Calculated properties

According to r2SCAN+D3(BJ), a neutral Hf-site vacancy ($\mathrm{V_{Hf}}$) (next to 3 S, 2 Se and 1 Te) in Hf$_{3}$S$_{2}$SeTe$_{3}$ [Cm, no. 8] (27-atom simulation cell) (remark: doubtful: the cell, or its vacuum, may be too small for this result) has an average outward relaxation of the first-neighbor shell around the defect of 0.295 Å and a maximum host-atom displacement Δr$_{max}$ of 1.042 Å.
At the r2SCAN meta-GGA level, a neutral Sb-site vacancy ($\mathrm{V_{Sb}}$) (site 5 of 6) in In$_{2}$GaAl$_{3}$Sb$_{6}$ [Pm, no. 6] (24-atom supercell, referenced to the pure elements) shows a ΔE$_{f}$ of 2.95 eV.
At the r2SCAN meta-GGA level, a Br dopant on a S site ($\mathrm{Br_{S}}$) (site 2 of 2) in Zn$_{3}$S$_{2}$Se [P-4m2, no. 115] (sublattice concentration 1/16) shows a lattice parameter a of 3.907 Å, a lattice parameter c of 16.52 Å, a mean dopant-site bond length (CN = 4) of 2.671 Å and a volume change per atom of 2.102 %.
According to r2SCAN meta-GGA, the (1 1 1) CrCo$_{3}$ surface [Pm-3m, no. 221] (slab thickness = 4.0 Å) (remark: doubtful: the cells may be in different spin or electronic states, so their differences needn't come from the stated change) has a near-Fermi-level density of states (DOS, window half-width ≈ 0.2 eV) of 0.988 states/eV per atom, a spin polarisation near the Fermi level of -66.25 % and a maximum spin magnetic moment on a single atom of 3.031 μB.
At the HSE06 hybrid DFT level, the (1 1 0) MnCo$_{4}$Ga$_{5}$ surface [P4/mmm, no. 123] (slab thickness = 5.9 Å) (remark: doubtful) shows a net magnetic moment μ of 1.05 Bohr magnetons per atom.
According to r2SCAN meta-GGA, an Ag dopant on a Pd site ($\mathrm{Ag_{Pd}}$) (next to 2 Mn, 2 Ni and 8 Pd) in MnPd$_{6}$Ni [P4/mmm, no. 123] (sublattice concentration 1/24) (remark: doubtful: the cells may be in different spin or electronic states, so their differences needn't come from the stated change) has a volume change per atom of 0.767 %.
According to HSE12s, a Sn dopant on an Al site ($\mathrm{Sn_{Al}}$) (site 1 of 4) in NiCu$_{5}$Al$_{4}$ [P3m1, no. 156] (dopant: Sn, 25%) (remark: doubtful) has a total spin moment m$_{s}$ of the cell of 1.394 μB and a maximum spin magnetic moment on a single atom of 1.444 μB.
At the vdW-DF-cx level, an isolated sheet of GaS$_{2}$ [P-1, no. 2] (3 monolayers) shows an EA of 3.84 eV.
At the HSE06 hybrid DFT level, the (11-20) SrZnGa surface [P6$_{3}$/mmc, no. 194] (slab thickness = 4.5 Å) (remark: doubtful: it includes the strain energy of another functional's geometry) shows a specific surface energy of 0.79 J/m^2.
According to PBEsol+SOC, a neutral Sn-site vacancy ($\mathrm{V_{Sn}}$) in U$_{2}$Ir$_{2}$Sn [P4/mbm, no. 127] (30-atom simulation cell) (remark: doubtful) has a near-Fermi-level density of states (DOS, window half-width ≈ 0.4 eV) of 1.953 states/eV per atom, a total spin moment m$_{s}$ of the cell of 6.475 μB, a maximum spin magnetic moment on a single atom of 0.557 μB and a largest absolute orbital contribution to an atom's magnetic moment of 0.946 μB.
At the HSE06 hybrid DFT level, a neutral C-site vacancy ($\mathrm{V_{C}}$) in Ge$_{3}$Si$_{2}$C [P3m1, no. 156] (24-atom supercell, referenced to the pure elements) (remark: doubtful: it includes the strain energy of another functional's geometry) shows a ΔE$_{f}$ of -1.89 eV.
At the BLYP level, the (1 1 0) LaNiBi surface [F-43m, no. 216] (slab thickness = 7.0 Å) shows a calculated electronic band gap of 0.00 eV.